1. Si (silicon) [Fd3̄m], Zr interstitial at the 30° Shockley partial dislocation, Burgers vector 1/6⟨112⟩, line along ⟨110⟩, glide plane (111), core structure: glide set, with its core atoms paired along the line, one defect per 15.4 Å of line: HSE06 on r2SCAN geometries (remark: not checked against measurements) thermodynamically stable defect charge state at the core, midgap Fermi level 1 e, most stable charge state in the bulk with the Fermi level at mid-gap 1 e, (+2/+1) transition level above the bulk valence band maximum for the defect at the dislocation core 0.31 eV, (+1/0) transition level above the bulk valence band maximum for the defect at the dislocation core 0.71 eV, bulk defect level (+3/+2) above E_v 0.01 eV, bulk defect level (+2/+1) above E_v 0.16 eV